Calculated properties

- monoclinic ordered Sc0.125Al0.875N (Cm), substitutional carbon impurity at the aluminum site, ordered-alloy cell, site 2a, N coordination number 4, mean interatomic distance to these N atoms 1.91 Å: hybrid DFT (HSE06) distance from the C atom to its nearest neighbour, N (charge +1) 1.39 Å, displacement of the C atom from the lattice site (charge +1) 0.65 Å, distance from the C atom to its nearest neighbour, N (charge -1) 1.36 Å, displacement of the C atom from the lattice site (charge -1) 1.27 Å, distance from the C atom to its nearest neighbour, N (charge -2) 1.44 Å, displacement of the C atom from the lattice site (charge -2) 1.15 Å
- monoclinic Al7BN8 (Cm), substitutional carbon impurity at the aluminum site, chemically ordered alloy, 4b site, 4 N neighbors, mean bond length 1.90 Å: DD-RSH-CAM distance from the C atom to its nearest neighbour, N (charge +1) 1.33 Å, displacement of the C atom from the lattice site (charge +1) 0.39 Å, distance from the C atom to its nearest neighbour, N (charge -1) 1.51 Å, displacement of the C atom from the lattice site (charge -1) 0.92 Å
- h-BN (P63/mmc), carbon interstitial: r2SCAN+rVV10 distance from the C atom to its nearest neighbour, N (charge +2) 1.34 Å, distance from the C atom to its nearest neighbour, N (charge +1) 1.41 Å, distance from the C atom to its nearest neighbour, B (charge -1) 1.51 Å, distance from the C atom to its nearest neighbour, B (charge -2) 1.49 Å
- monoclinic ordered In0.125Al0.875N (Cm), substitutional carbon impurity at the nitrogen site, ordered-alloy cell, site 2a, Al coordination number 4, mean interatomic distance to these Al atoms 1.92 Å: hybrid DFT (HSE06) (remark: this charge state isn't settled) distance from the C atom to its nearest neighbour, N (charge +4) 1.25 Å, displacement of the C atom from the lattice site (charge +4) 0.16 Å, distance from the C atom to its nearest neighbour, Al (charge +1) 2.00 Å, displacement of the C atom from the lattice site (charge +1) 0.11 Å, distance from the C atom to its nearest neighbour, Al (charge 0) 1.97 Å, displacement of the C atom from the lattice site (charge 0) 0.08 Å